DFT results

Compound; Symmetry; System; Theory; Remark; Result
CrRbTe2; C2/c, No. 15; -; r²SCANh; -; maximum atom-resolved spin moment 3.258 μ_B
Mo4SeTe7; Cm, No. 8; -; LDA; doubtful; electron effective mass m* 0.68 m_e
HfO6ScTa; P-31c, No. 163; -; SCAN; -; theoretical minimum vertical band gap 4.244 eV
In7Zn5; Pmm2, No. 25; -; PBEsol; without LO-TO splitting; top zone-centre optical mode 171 cm^-1
CoRhTiTl; I-4m2, No. 119; -; PET-OMat-S (machine-learned potential); -; B_0 152 GPa
CdCu2SeSnTe3; Cm, No. 8; -3% [100] uniaxial strain; MACE-MPA-0 (machine-learned potential); -; volume 29.4 A^3/atom
Ge3VW4; I4/mcm, No. 140; biaxial ε_∥ = +1.5%, (001) plane; r2SCAN; -; "strain energy 9.186 meV atom⁻¹; avg. in-plane stress (+ = tension) 6.628 GPa"
rock-salt TiC; Fm-3m; -1% uniaxial strain along [110]; GFN1-xTB (tight binding); -; "strain energy 1.079 meV atom⁻¹; uniaxial normal stress (compression negative) -3.636 GPa"
Fe2P2O7; P21/c; -; PBEsol; -; heat of formation -1.82 eV/atom
CdPbSeTe; P4/nmm, No. 129; at a pressure of 3 GPa; r2SCAN; -; volume strain ε_V -5.747 %
As2AuBa2Cu; P-6m2, No. 187; -; OFR2; -; mean density of states in a window of roughly ±0.2 eV centred on E_F 0.097 states/eV per atom
AgF6Pt; R-3, No. 148; at a pressure of 4 GPa; PET-MAD-S 1.6 (machine-learned potential); -; volume 12.6 A^3/atom
Pt5S2Se4Te4; P3m1, No. 156; -; rev-vdW-DF2; -; mean density of states in a window of roughly ±0.4 eV centred on E_F 0.354 states/eV per atom
Ga3SbSe4Te2; Cm, No. 8; -0.8% [100] uniaxial strain; evGW0@r²SCAN; -; theoretical minimum vertical band gap 2.052 eV
BiGeScTe4; -; free-standing 2D crystal, biaxially strained in plane by +1%; LDA; doubtful; ionization potential 5.99 eV
CdMg5SSe5; P3m1, No. 156; -; r2SCAN; -; B_0 52 GPa
C16H6Cl2N4; P21/c, No. 14; -; HSE06+D3(BJ); without LO-TO splitting; top zone-centre optical mode 3231 cm^-1
AlC2Nb2Ti; P63/mmc, No. 194; at the lattice parameters of TiMo2AlC2; HSE06; -; B_0 293 GPa
Co2Cu3Ni6Ru4; C2/m, No. 12; uniaxial ε_[010] = -2.25%, ε_⊥ = 0; PBEsol; -; "mean density of states in a window of roughly ±0.4 eV centred on E_F 1.190 states/eV per atom; near-E_F spin polarization -11.34 %; maximum atom-resolved spin moment 0.862 μ_B; strain energy 7.856 meV atom⁻¹; uniaxial normal stress (compression negative) -10.04 GPa"
LuB2C2; P4/mbm; +3% shear strain between [110] and [001]; r2SCAN; -; "mean density of states in a window of roughly ±0.2 eV centred on E_F 0.159 states/eV per atom; strain energy 2.238 meV atom⁻¹; tangential stress 2.531 GPa"
BaO5SnZr; C2/c, No. 15; -; r2SCAN; -; electron effective mass m* 0.46 m_e
Al4GaN5; I4/m, No. 87; -1.5% [100] uniaxial strain; mBJ; doubtful; hole conductivity effective mass (directional harmonic mean) 0.677 m_e
Br5Cs2Ni; P4/mmm, No. 123; -; rMS-RPBEl; -; maximum atom-resolved spin moment 0.705 μ_B
HHfITe; R3m, No. 160; [1-100], [0001] shear strain component = +6.75%; PET-OMAD-S+D3(BJ) (machine-learned potential); -; "strain energy 7.864 meV atom⁻¹; tangential stress 1.871 GPa"
KNp2Te6; Immm, No. 71; biaxial ε_∥ = +1%, (001) plane; PBEsol; -; "d_max from Np to its first coordination shell 3.170 Å; ε_⊥ (normal to the (001) plane) -0.978 %"
Ge4HfPt6; P-6m2, No. 187; -; PET-OMat-S (machine-learned potential); -; heat of formation -0.49 eV/atom
C6H3Cl3; C2/c, No. 15; biaxial ε_∥ = -2.4%, (001) plane; PET-OMat-S+D3(BJ) (machine-learned potential); -; volume 14.3 A^3/atom
C14H10Br2; P21/c, No. 14; -; GW (G0W0 from PBE); -; theoretical minimum vertical band gap 5.772 eV
Bi2HfP2Ti3; P3m1, No. 156; -; LDA; -; B_0 124 GPa
Co4MoTa5; P4/mmm, No. 123; -; r²SCAN-L; -; volume 14.7 A^3/atom
Y2TiCu6; P6/mmm; -; HSE06; doubtful: it includes the strain energy of another functional's geometry; heat of formation -0.02 eV/atom
HfMoPdTi; P4mm, No. 99; biaxial ε_∥ = +2.4%, (001) plane; r2SCAN; -; "a 3.327 Å; c 6.274 Å; mass per unit volume 10.25 g/cm³; ⟨d_NN⟩ 2.794 Å; shortest Hf–X distance (X in the first shell) 2.854 Å; d_max from Hf to its first coordination shell 3.327 Å"